First-principles data

* Ti3Ni (space group Pm-3n), Zn substituting for Ni, 1 in 8: GGA-PBEsol electronic density of states near the Fermi level (within about 0.4 eV) 1.280 states/eV per atom
* MgPd$_{2}$Y(110) slab (space group P4/mmm, tetragonal), 7.1 Å film: r²SCAN work function Φ 3.61 eV
* AgY$_{4}$Zn (space group P4/mmm, tetragonal): PET-OMAD-S (machine-learned potential) elastic stiffness constant C$_{44}$ 40.96 GPa, isotropic Poisson ratio (VRH) 0.271, longitudinal sound speed in the polycrystalline material 3.947 km/s, speed of sound (shear waves, polycrystal) 2.213 km/s, elastic Debye temperature θ$_{D}$ 249.1 K
* In$_{2}$Mg$_{9}$Sn (space group P4/mmm, tetragonal), In$_\text{i}^{0}$, 24-atom cell, from the pure elements: HSE06 (remark: doubtful: it includes the strain energy of another functional's geometry) formation enthalpy 2.55 eV